Computed values

hydroxylated low-cristobalite SiO2(101) with 4.9 non-geminal silanols per nm², etch step (*O)SiF3 + HF(g) + HF(g) → *OH + HF(g) + SiF4(g) (HF breaking the last Si-O back bond, with a second HF as the proton's relay; once the site has reacted with 2 HF), simulation cell with a 1.63 nm² cross-section parallel to the surface by ωB97M-V//r²SCAN+rVV10 (remark: r2SCAN+rVV10 missed its lab check on barriers; a higher saddle may lie on the way; the saddle covers only a later part of the step) → ΔE‡ relative to the adsorbed state 1.40 eV, transition-state energy relative to the separated reactants 0.25 eV